| crystal | symmetry | method | remark | formation energy [eV per atom] |
|---|---|---|---|---|
| CGeW2 | #194 | hybrid DFT (HSE06) | - | 0.2 |
| AlCuHfRh | #216 | RPA@r2SCAN | - | -0.6 |
| Mo2TaW3 | #35 | DFT-LDA | doubtful: it includes the strain energy of another functional's geometry | 0.0 |
| ordered Ba0.5Ca0.5AuZn | #164 | PET-MAD-S 1.6 (machine-learned potential) | - | -0.6 |
| HfMgO6Sc2 | #146 | hybrid DFT (HSE06) | doubtful: it includes the strain energy of another functional's geometry | -3.5 |
| Mo2Si4TaTi | #6 | r2SCAN+rVV10 | doubtful: it includes the strain energy of another functional's geometry | -0.5 |
| Sr2FeAgO6 | R-3 | hybrid DFT (HSE06) | - | -1.4 |
| FeNi4 | Immm | DFT-LDA | doubtful: it includes the strain energy of another functional's geometry | 0.0 |
| CaGeTe2 | #166 | hybrid DFT (HSE06) | doubtful: it includes the strain energy of another functional's geometry | -0.9 |
| AlInNSb | #156 | DFT (r2SCAN) | - | -0.1 |
| GaKSSe | #160 | rev-vdW-DF2 | doubtful: it includes the strain energy of another functional's geometry | -0.9 |
| Cd3Mg2Se3Te3Zn | #8 | DFT-LDA | doubtful: it includes the strain energy of another functional's geometry | -0.6 |
| Pd2Ti | #139 | N12 | - | -0.6 |
| La2ScY | #123 | hybrid DFT (HSE06) | - | 0.0 |
| Cu2LaP2 | #139 | DFT-LDA | - | -0.8 |
| KNaO | #64 | DFT-LDA | - | -1.3 |